Simulation summary

compound; case; theory; remark; nuclear quadrupole coupling constant C_Q of ¹⁷O [MHz]
am-InGaZnO₄; "O atom (bonded to 1 In and 3 Zn; 3.95 Å from the defect) at interstitial H (charge -1; as a hydroxyl; nearest metals Zn at 2.5 Å, Ga at 2.6 Å, Ga at 2.6 Å, Zn at 2.7 Å and In at 3.0 Å)"; HSE06 on r²SCAN geometries; "such values missed their lab check; a learned potential made the glass; it may ionize in a larger cell; metals trap two of the electrons, and in HSE06 such forms are almost never as stable as charge +1; includes a lasting rearrangement of the glass"; 3.32